DFT results

Crystal	Case	Method	Remark	Activation barrier (from the adsorbed state) [eV]	Transition-state energy (relative to the separated reactants) [eV]
amorphous Al2O3 with 7.2 OH per nm²	reaction C2H3O2* + H2O → AcOH + OH* at a full inhibitor layer of acetic acid (bound by AcOH + OH* → C2H3O2* + H2O; 5.4 per nm²), 1.11 nm² cell	r²SCAN+rVV10	this method missed its lab check on layers' densities and losses; a higher saddle may lie on the way; one patch of a glass that a learned potential made; the slab has a lower form; the top comes before the co-reactant splits	1.40	0.35